DFT results

PET-OMAD-S (machine-learned potential) predicts that Al2InBP4 [P3m1] (+0.75% axial strain in the [0001] direction) has a lowest optical phonon frequency at Γ (imaginary shown as negative) of 51.25 cm^-1.

PBE+D3(BJ) gives MoSnS4 [P-6m2] (under biaxial strain of +1.5% in the (0001) plane) a lowest optical phonon frequency at Γ (imaginary shown as negative) of 16.13 cm^-1.

SevenNet-0 (machine-learned potential) gives HfGe2Si3N8 [C2] a lowest optical phonon frequency at Γ (imaginary shown as negative) of 98.36 cm^-1.

DFT-PBEsol gives a sheet of W2HfS3Se3 a lowest optical phonon frequency at Γ (imaginary shown as negative) of 62.14 cm^-1.

GFN1-xTB (tight binding) gives wurtzite gallium(III) arsenide (+0.75% axial strain in the [0001] direction) a lowest optical phonon frequency at Γ (imaginary shown as negative) of 47.86 cm^-1.

DFT-PBEsol predicts that AlIn2Sb3 [I-4m2] has a lowest optical phonon frequency at Γ (imaginary shown as negative) of 35.04 cm^-1.

PET-MAD-S 1.6 (machine-learned potential) gives Ta6CN2 [P312] a lowest optical phonon frequency at Γ (imaginary shown as negative) of 101.1 cm^-1.

MACE-MPA-0 (machine-learned potential) predicts that GaCe3 [Pm-3m] (at 2 GPa) has a lowest optical phonon frequency at Γ (imaginary shown as negative) of 18.41 cm^-1.

PBE+D3(BJ) predicts that MoSSe [P-6m2] ((0001) plane strained biaxially by +2%, remaining dimensions unchanged) has a lowest optical phonon frequency at Γ (imaginary shown as negative) of 28.81 cm^-1.

PET-OMat-S (machine-learned potential) gives HfVO4 [P-4m2] a lowest optical phonon frequency at Γ (imaginary shown as negative) of -71.61 cm^-1.

GFN1-xTB (tight binding) predicts that Ga5B2N7 [R3m] has a lowest optical phonon frequency at Γ (imaginary shown as negative) of 58.55 cm^-1.

DFT-PBE gives GaInPAs [R3m] (under biaxial strain of -1% in the (0001) plane) a lowest optical phonon frequency at Γ (imaginary shown as negative) of 55.61 cm^-1.

PBE+D3(BJ) gives WMoS2Te2 [P-6m2] (-1% uniaxial strain along [0001]) a lowest optical phonon frequency at Γ (imaginary shown as negative) of 37.87 cm^-1.

SevenNet-0 (machine-learned potential) predicts that GaIn2P3 [Cc] has a lowest optical phonon frequency at Γ (imaginary shown as negative) of 65.95 cm^-1.

MACE-MPA-0 (machine-learned potential) predicts that ZnCdO2 [P3m1] has a lowest optical phonon frequency at Γ (imaginary shown as negative) of 67.38 cm^-1.

DFT-PBE gives CuCoSbP [P3m1] a lowest optical phonon frequency at Γ (imaginary shown as negative) of 64.70 cm^-1.

DFT-PBE predicts that perovskite caesium cadmium fluoride has a lowest optical phonon frequency at Γ (imaginary shown as negative) of 74.61 cm^-1, an average high-frequency dielectric constant of 2.592, a static refractive index n(0) averaged over directions of 1.610 and a Δn (ne − no) of 0.000.

DFT-PBE gives Yb2SO [P4/mmm] (remark: doubtful) a lowest optical phonon frequency at Γ (imaginary shown as negative) of -76.98 cm^-1.

MACE-MPA-0 (machine-learned potential) predicts that zirconium silicon telluride (ZrSiTe) [P4/nmm] has a lowest optical phonon frequency at Γ (imaginary shown as negative) of 66.88 cm^-1.

DFT-r2SCAN gives B1 magnesia (under biaxial strain of -1.5% in the (111) plane) a lowest optical phonon frequency at Γ (imaginary shown as negative) of 421.7 cm^-1, an average high-frequency dielectric constant of 2.976, a static refractive index n(0) averaged over directions of 1.725 and a Δn (ne − no) of 0.009. Measurements on unstrained MgO (Fm-3m) find an electronic permittivity of 2.95 (table mostly at 300 K) and a refractive index of 1.71 (infrared, 1-5 um).

PBE+D3(BJ) predicts that ZnCdSe2 [P3m1] has a lowest optical phonon frequency at Γ (imaginary shown as negative) of 37.49 cm^-1.

DFT-PBEsol predicts that wurtzite boron nitride has a lowest optical phonon frequency at Γ (imaginary shown as negative) of 469.5 cm^-1.

MACE-MPA-0 (machine-learned potential) gives TiSiC2 [P3m1] a lowest optical phonon frequency at Γ (imaginary shown as negative) of 95.57 cm^-1.

SevenNet-l3i5 (machine-learned potential) gives NbTaLi6O16 [C2] a lowest optical phonon frequency at Γ (imaginary shown as negative) of -57.44 cm^-1.